Simulation summary

When a pair made of Y at the Zr position and Ta at the Zr position in monoclinic zirconia (P2_1/c) (charge -1, spin 1/2, about C1 symmetry, nucleus: Zr with 7 O at 2.05 to 2.28 Å, 3.43 Å from the atom with the most spin) is calculated with HSE06 hybrid DFT (remark: hardly checked against measurements for such a metal; the isotropic part is numerically unsure by about 3 MHz; the isotropic part lacks core polarization), the zirconium-91 principal hyperfine coupling (smallest in magnitude) is -10.9 MHz, the A(⁹¹Zr) principal value (middle in magnitude) is -12.3 MHz and the largest-magnitude principal value of the ⁹¹Zr hyperfine tensor is -12.9 MHz.